Compound	Space group	System	Theory	Remark	E_vac − E_CBM [eV]
In2TeS	-	freestanding sheet	HSE06 hybrid DFT	-	4.09
CdSrGeTe4	-	(100)-oriented slab, thickness ≈ 13 Å, indices referred to the ordered cell	DFT (PBE)	-	4.78
Ga6Se3Te2S	-	freestanding sheet	PBE+D4	doubtful	3.79
In2AlAs3	I-4m2	(100) surface, 8.4 Å film	optB88-vdW	-	3.93